Calculated properties

Calculations on orthorhombic MoTi<sub>2</sub>Zn<sub>2</sub>Zr (space group Cmmm, orthorhombic) with r2SCAN+SOC yield a heat of formation of -0.18 eV per atom.

Calculations on SrCa5Se6 (space group P-62m) with LDA (remark: doubtful: it includes the strain energy of another functional's geometry) yield a heat of formation of -2.06 eV per atom.

With PBEsol, we obtain for AlBi2Se4 (space group Pbam) a heat of formation of -0.43 eV per atom.

With r2SCAN+rVV10, we obtain for tetragonal Ni<sub>2</sub>P<sub>2</sub>Sc (space group I4/mmm, tetragonal) a heat of formation of -1.04 eV per atom.

With r2SCAN-L, we obtain for monoclinic Ga<sub>2</sub>InSSeTe (space group Cm, monoclinic) (remark: doubtful: it includes the strain energy of another functional's geometry) a heat of formation of -0.55 eV per atom.

Calculations on monoclinic La<sub>2</sub>PdPtSi<sub>2</sub> (space group Pc, monoclinic) with PBEsol yield a heat of formation of -1.05 eV per atom.

Calculations on L12 titanium trialuminide with HSE06 (remark: doubtful: it includes the strain energy of another functional's geometry) yield a heat of formation of -0.41 eV per atom. When TiAl3 (I4/mmm) is measured, the formation enthalpy is -146.44 kJ/mol (298 K).

With PBEsol, we obtain for cubic FeGaIrTi (space group F-43m, cubic) a heat of formation of -0.66 eV per atom.

With rVV10, we obtain for monoclinic Pt<sub>3</sub>S<sub>8</sub>Sn (space group P2/m, monoclinic) a heat of formation of -0.49 eV per atom.

With HSE06, we obtain for monoclinic Hf<sub>3</sub>N<sub>4</sub>Zr<sub>2</sub> (space group C2/m, monoclinic) a heat of formation of -1.64 eV per atom.

With SevenNet-l3i5 (machine-learned potential), we obtain for HfTi4C2N3 (space group I4mm) a heat of formation of -1.45 eV per atom.

With LDA, we obtain for Ca2Pd5PtAl4 (space group Cmmm) a heat of formation of -0.92 eV per atom.

Calculations on tetragonal ordered Zr<sub>0.8</sub>Ti<sub>0.2</sub>C (space group I4/mmm, tetragonal) with HSE06 (remark: doubtful: it includes the strain energy of another functional's geometry) yield a heat of formation of -0.96 eV per atom.

With PBEsol, we obtain for monoclinic ordered Hf<sub>0.5</sub>Ti<sub>0.5</sub>Pd<sub>2</sub>O<sub>6</sub> (space group C2/m, monoclinic) a heat of formation of -1.38 eV per atom.

With r²SCAN, we obtain for monoclinic Ba<sub>5</sub>O<sub>5</sub>SSr (space group Cm, monoclinic) a heat of formation of -2.66 eV per atom.

Calculations on orthorhombic ordered CdS<sub>0.5</sub>Te<sub>0.5</sub> (space group Pmn2<sub>1</sub>, orthorhombic) with r²SCAN yield a heat of formation of -0.67 eV per atom.

Calculations on monoclinic Al<sub>6</sub>AsNSb<sub>4</sub> (space group C2, monoclinic) with PBEsol yield a heat of formation of -0.20 eV per atom.

With HSE06, we obtain for cubic HgTl (space group Pm-3m, cubic) (remark: doubtful: it includes the strain energy of another functional's geometry) a heat of formation of -0.02 eV per atom.

Calculations on tetragonal PdTiZr (space group P4/mmm, tetragonal) with rev-vdW-DF2 (remark: doubtful: it includes the strain energy of another functional's geometry) yield a heat of formation of -0.46 eV per atom.

With PBEsol, we obtain for Hf2Sn (space group I4/mmm) a heat of formation of -0.38 eV per atom.

With MACE-MPA-0+D3(BJ) (machine-learned potential), we obtain for Hg2SnSiAs4 (space group I-4) a heat of formation of 0.05 eV per atom.

With PBEsol, we obtain for monoclinic barium titanium oxide (BaTiO<sub>3</sub>) (space group C2/m, monoclinic) a heat of formation of -3.10 eV per atom. When BaTiO3 (P4mm) is measured, the formation enthalpy is -1659.8 kJ/mol (298 K).

With r²SCAN, we obtain for tetragonal Al<sub>3</sub>NiPtRu (space group P4mm, tetragonal) a heat of formation of -0.85 eV per atom.

Calculations on monoclinic AlLa<sub>2</sub>O<sub>6</sub>Y (space group P2<sub>1</sub>/c, monoclinic) with r²SCAN yield a heat of formation of -3.69 eV per atom.